Compound	Symmetry	System	Method	Remark	Heat of formation [eV per atom]
MnFe3	P4/mmm	-	PBEsol	doubtful: it includes the strain energy of another functional's geometry	0.07
ScBN2	P4/mmm	-	PET-MAD-S 1.6 (machine-learned potential)	-	-0.10
Pt3Zn3Sn2	P-6m2	-	PBEsol	-	-0.28
Na3CrO3	P213	-	PBE+U	-	-1.74
ordered Sn0.125Ge0.875O	Cm	-	rVV10	-	-1.30
Fe6PtGa	P4/mmm	-	PBE	-	-0.08
Y2Al5In	I4/mmm	-	MACE-MPA-0 (machine-learned potential)	-	-0.39
GeBi2SeTe3	Imm2	-	PBE	-	-0.10
Sc2InN3	P-3m1	-	PBE	-	-1.14
TbFe2Al	P-3m1	-	PBE	-	-0.20
Bi2FeAlO6	Fm-3m	-	PBEsol	-	-1.63
ordered W0.5Mo0.5O2	Cm	-	PBE+D3(BJ)	-	-1.91
Co5Pd3SiGe3	P3m1	-	PBEsol	-	-0.29
ordered WGe0.2Si1.8	Fmm2	-	PBE	-	-0.28
WReS4	-	two-dimensional structure	PBE	-	-0.53
titanium orthosilicate	Cmmm	-	SevenNet-0 (machine-learned potential)	-	-2.81